Simulation summary

Calculations on the band of the O-H stretch of weakly hydrogen-bonded OH bonded to two Hf (one mode per cell) at the reacting site before the step O-H* + (O)2HfCl2* → (O)3HfCl* + HCl (earlier: HfCl4 binds at O-H and loses Cl as HCl, then the grafted group loses Cl as HCl to another O-H; one surface proton had also moved) on hydroxylated monoclinic HfO2(001), with 7.6 bridging OH per nm² (1.1 nm² cell) with rev-vdW-DF2 (remark: not checked against measurements) yield an infrared intensity (per cell, field normal to the surface) of 35 km/mol. With r2SCAN+rVV10//rev-vdW-DF2, we obtain for the reaction Al(CH3)2Cl* → Al(CH3)Cl* + CH3* on Al/Ni-terminated NiAl(110) precovered with 1.2 iPr-amd per nm² (1.64 nm² cell, iPr-amd: N,N'-diisopropylacetamidinate) (remark: the same calculation in rev-vdW-DF2 missed its lab check on clean surfaces' barriers; the barrier may be too high, as the path starts above the reactants' lowest state; the saddle has no imaginary mode on a rigid slab) an activation barrier from the adsorbed reactant of 0.35 eV and an energy of the transition state relative to the gas-phase reactant of -0.83 eV. With r2SCAN+rVV10, we obtain for the band of the Pt-O stretch of O bonded to Mo and Pt (mixed with the skeletal bend at Mo bonded to Cl, two O and three Pt; one mode per cell) at the reacting site after the step MoO2Cl2 → MoO2Cl* + Cl* on Pt(111) (clean) (computational cell 1.1 nm² in area) (remark: not checked against measurements; the product may have lower forms) an infrared intensity (per cell, field normal to the surface) of 8.1 km/mol. With r2SCAN on HSE06 geometries, we obtain for Mo at a substitutional site in diamond (C) (charge +1, spin 1/2, about C2v symmetry, nucleus: C with 3 C at 1.50 to 1.52 Å and 1 Mo at 1.85 Å, 1.85 Å from the atom with the most spin, mean of 2 alike) a net spin on the atom (in its Voronoi cell) of 0.017 electrons. Calculations on gaseous Sn(OH)(iPr-amd) (name: (N,N'-diisopropylacetamidinato)(hydroxo)tin) with G0W0@ωB97X-D3(BJ)//ωB97X-D3(BJ) yield a binding energy of occupied level 1 (counted from the highest, with levels of like energy grouped) of 8.2 eV. Calculations on H3PO4-induced Ga–O bond scission in Ga(OH)2(H2O)-OSi(OH)3 (a cluster representing gallium silicate) in water (3 additional explicit water molecules, 1 M etchant, pathway in which the metal first binds the incoming group) with LC-ωPBE-D3(BJ)/SMD//B3LYP-D4 (remark: this method missed its lab check; includes the metal's uptake of water; the metal may hold too few waters; forms with a further bridge, which can be much lower, were left out) yield a Gibbs energy of the reactant complex relative to the separated reactants (25 °C) of -21.6 kJ/mol, a Gibbs energy of the first intermediate relative to the separated reactants (with the bond whole and a new group other than water on the metal, 25 °C) of 3.1 kJ/mol, a Gibbs energy of the second transition state relative to the separated reactants (H transfer, 25 °C) of 1.8 kJ/mol, a Gibbs energy of the second intermediate relative to the separated reactants (with the bond whole and a new group other than water on the metal, 25 °C) of -35.0 kJ/mol, a Gibbs energy of the third intermediate relative to the separated reactants (with the bond whole and a new group other than water on the metal, 25 °C) of -18.3 kJ/mol and a Gibbs energy of the fourth transition state relative to the separated reactants (Ga-O breaks, 25 °C) of -9.6 kJ/mol. Calculations on Si on Ge's site next to a vacancy of O in rutile GeO2 (space group P42/mnm) (charge +1, spin 1/2, about C2v symmetry, nucleus: O with 3 Ge at 1.88 to 1.90 Å, 1.88 Å from the atom with the most spin, mean of 2 alike) with PBEsol on HSE06 geometries (remark: this charge is never the stable one) yield an isotropic ¹⁷O hyperfine coupling a of -24.9 MHz, an axial ¹⁷O hyperfine coupling b (A∥ = a + 2b) of -3.82 MHz, a quadrupole coupling eQVzz/h of ¹⁷O of 8.14 MHz and a net spin on the atom (in its Voronoi cell) of 0.026 electrons. Calculations on an antiparallel bilayer of boron phosphide with its upper layer shifted 5/6 of the cell's long diagonal from Ab Ac stacking (sites lettered from the bottom, anions in capitals, Ab Ba is at 1/3) with r2SCAN+rVV10 (remark: not checked against measurements) yield an energy relative to Ab Ba stacking of -17.99 meV per unit cell and an interlayer spacing between the facing atomic planes of 3.865 Å. Calculations on Be migration by the vacancy mechanism in Ta2AlC (space group P63/mmc) (on Al's site, paired with a vacancy of Al) with PBEsol on r2SCAN geometries (remark: the same calculation in r2SCAN missed its lab check) yield an activation energy of diffusion at a fixed vacancy concentration of 0.76 eV. Calculations on the gas-phase abstraction Ta(CH3O)5 + NH2 → Ta(CH3O)4(HCHO) + NH3 with PBE0-D3(BJ)//ωB97X-D3(BJ) (remark: the same calculation in ωB97M-V missed its lab check on transition metals' reaction enthalpies) yield a reaction enthalpy at 298 K of -59.5 kJ/mol. With r²SCAN, we obtain for an O atom (bonded to 3 Ga at 1.87 to 1.94 Å) in In-Ga-O in the amorphous phase (In:Ga at. ratio 1:5) (pristine, quenched model 5) (remark: such values missed their lab check; a learned potential made the glass) a quadrupole coupling C_Q of ¹⁷O of 6.69 MHz and a field-gradient asymmetry η of 0.25. With transition-state theory with Eckart tunneling on r2SCAN-D4//ωB97X-D3(BJ), we obtain for the gas-phase abstraction Ti(N(CH3)2)2Cl2 + CH3 → Ti(CH3NCH2)(N(CH3)2)Cl2 + CH4 (remark: not checked against measurements) a log10 of the rate constant in cm³ molecule⁻¹ s⁻¹ (100 °C, high-pressure limit) of -15.2, a log10 of the rate constant in cm³ molecule⁻¹ s⁻¹ (200 °C, high-pressure limit) of -14.9, a log10 of the rate constant in cm³ molecule⁻¹ s⁻¹ (300 °C, high-pressure limit) of -14.6 and a log10 of the rate constant in cm³ molecule⁻¹ s⁻¹ (400 °C, high-pressure limit) of -14.4. With HSE06, we obtain for a Si atom (bonded to 1 O at 1.64 Å and 2 Si at 2.33 Å; 0.0 Å from the defect's centre; 1.3 Å into the Si from the interface) at a Si dangling bond (backed by two Si and one O) (charge 0; spin moment 1 μB; 1.3 Å into the Si from the interface) in a stack of (001)Si/SiO2 structure (remark: one small model of the interface) an intrinsic-atomic-orbital (IAO) charge of Si (ground state) of 0.54 e. Calculations on a rutile TiO2 supercell (16 formula units) containing 1 interstitial Li plus 1 Y substituting for Ti (lowest-energy config. found, stress = 0, SG P1, ideal rutile axes, a ≤ b) with PBEsol on r2SCAN+rVV10 geometries (remark: not checked against measurements; the rutile cell can't hold a distortion that may lower it) yield a mean Born effective charge of Ti along a of 5.79 e, a mean Born effective charge of Ti along b of 5.89 e, a mean Born effective charge of Ti along c of 7.20 e, a mean Born effective charge of Y along a of 4.25 e, a mean Born effective charge of Y along b of 4.32 e and a mean Born effective charge of Y along c of 4.84 e. Calculations on the reaction O-Si(NCO)3* + NH3 → O-Si(NCO)2(NH2)* + HNCO (co-reactant's ligand exchange; following O-H* + Si(NCO)4 → O-Si(NCO)3* + HNCO; the grafted Si is bonded to one O of the surface) on low-cristobalite SiO2(101) carrying 4.9 single (Q³) SiOH groups per 100 Å² (simulation box cross-sectional area: 1.63 nm2) with transition-state theory on r2SCAN+rVV10 (remark: this method missed its lab check on barriers; other bonds change too; the reference surface relaxed to a lower form) yield a log10 of the rate constant of crossing the barrier in s⁻¹ (from the adsorbed state, 300 °C) of 4.7 and a log10 of the rate constant of crossing the barrier in s⁻¹ (from the adsorbed state, 400 °C) of 6.0. Calculations on the gas-phase protolysis Rh(hfac)(CO)2 + CH3CH(CH3)OH → Rh(CH3CH(CH3)O)(CO)2 + Hhfac (Hhfac: hexafluoroacetylacetone (enol), hfac: hexafluoroacetylacetonate) with ωB97M-V//ωB97X-D3(BJ) (remark: this method missed its lab check on activation energies; the saddle lies below the separated products; a lower saddle may exist) yield an activation enthalpy at 298 K (from separated reactants, singlet path) of 130.9 kJ/mol. With r2SCAN-D4//ωB97X-D3(BJ), we obtain for the gas-phase dissociative electron attachment e⁻ + CoCp(CO)(py) → Co(CO)(py) + Cp⁻ (py: pyridine) (remark: not checked against measurements; a ground state's spin is unsure) a thermochemical threshold energy at 0 K of 0.97 eV. Calculations on an added O atom (bonded to 1 H at 0.96 Å and 1 Si at 1.63 Å with an angle of 115°; 4.0 Å into the amorphous Si4O5N2 from the interface) at a Si dangling bond (backed by two N and one O) with added OH (charge 0; 4.2 Å into the amorphous Si4O5N2 from the interface) in a stack of (001)Si/Si4O5N2 structure with HSE06 (remark: one small model of the interface) yield an intrinsic-atomic-orbital (IAO) charge of O (ground state) of -0.85 e. With harmonic transition-state theory on rev-vdW-DF2, we obtain for the reaction H2O* → OH* + H* on Ir(211) precovered with 1.6 (EtCp) per nm² (1.82 nm² cell) (remark: this method missed its lab check on clean surfaces' barriers; any barrier to entering the layer is left out) a log10 of the reaction probability per collision from the gas (300 °C, if the layer doesn't block it) of -0.6. With HSE06, we obtain for a pair made of a F interstitial defect and C at a substitutional site in Si (spin-polarized, total moment 1 μB at charge state 0 and 0 μB at charge state -1, not the lowest-energy structure but a metastable one at charge state -1) (remark: one charge is never the lowest (negative U); one charge would lose its carrier to a band; such barriers missed their lab check, and real ones can be far lower) a classical capture barrier from the configuration-coordinate curves (electron capture at charge 0) of 0.11 eV. Calculations on fluorine substituting for oxygen in amorphous indium zinc oxide with In:Zn = 1:2 (at an O site originally bonded to Zn at 1.95 Å, In at 2.15 Å, In at 2.23 Å, Zn at 2.46 Å, In at 2.48 Å) with r²SCAN (remark: a learned potential made the glass; not checked against measurements; one site in one model) yield a Fermi level, counted upwards from the conduction band minimum, at which the ion takes two electrons and parts into a neutral O vacancy and a distant ion (charge +1) of 1.41 eV. Calculations on a Cl interstitial defect in cubic Sc2O3 (in the lowest-energy configuration along its migration path) with PBEsol (remark: a rival form or path lies close; not checked against measurements) yield a relaxation volume (charge +1, Fermi level at the valence band top) of 19.0 Å³ and a relaxation volume (charge +1, Fermi level at the conduction band bottom) of 20.0 Å³. With HSE06, we obtain for Pd on Zr's site in monoclinic ZrO2 (space group P21/c) (charge +2, spin 1, about C1 symmetry, nucleus: O with 1 Pd at 2.10 Å and 3 Zr at 2.20 to 2.53 Å, 3.13 Å from the atom with the most spin) (remark: a lower, rearranged state exists) an isotropic ¹⁷O hyperfine coupling a of -6.18 MHz, an axial ¹⁷O hyperfine coupling b (A∥ = a + 2b) of -4.65 MHz, a quadrupole coupling eQVzz/h of ¹⁷O of -5.54 MHz, a field-gradient asymmetry η of 0.28, a net spin on the atom (in its Voronoi cell) of 0.054 electrons and a net s spin on the atom (in its PAW sphere) of 0.002 electrons. Calculations on La_Hf in the Ru(0001)/a-HfO2/Ru(0001) stack (in a-HfO2, 5.4 Å from the outermost atomic plane of the electrode at interface 1, coordinated by 8 O, 10.5×10¹³ cm⁻²) with r²SCAN (remark: one site in one model) yield a charge state at the electrode's Fermi level of -1 e, a number of Bader electrons that the electrode gains from the defect of -0.42, a Bader charge of the La atom of 2.13 e and a length of the La atom's shortest bond, to O of 2.330 Å.